DFT results

ordered W0.5Mo0.5O3 [#103], vanadium substituting for molybdenum, 1-in-4 replacement | GGA-PBEsol | theoretical gap between the highest occupied and lowest unoccupied levels: 0.000 eV
CoAs(010) surface [#62], 3.4 Å thin film | GGA-PBEsol | average distance from each atom to its closest neighbor: 2.300 angstrom | slab thickness d between the centres of the outermost atoms: 2.466 angstrom | minimum interatomic distance: 2.300 angstrom
cubic Cs3AlF6 [Fm-3m] | SevenNet-l3i5 (machine-learned potential) | E_form: -3.19 eV/atom
defect chalcopyrite CdAl2S4 [I-4], neutral Al vacancy (site 2 of 2), 35-atom cell, from the pure elements | GGA-PBEsol | energy of formation: 6.72 eV